At the DFT (PBEsol) level, Mg2Sc2MoWO8 (space group C2/m) (-1.5% uniaxial strain along [010]) (remark: not the ground state) shows a volume of 11.3 A^3/atom.
At the DFT (r2SCAN) level, TiZrSnC (space group P-6m2, hexagonal) shows a volume of 16.5 A^3/atom.
According to rVV10, In3GaAs2P2 (space group Pmm2) has a volume of 26.9 A^3/atom.
At the DFT (PBEsol) level, Li4OBr2 (space group I4/mmm, tetragonal) (+0.75% [110] uniaxial strain) shows a volume of 14.7 A^3/atom.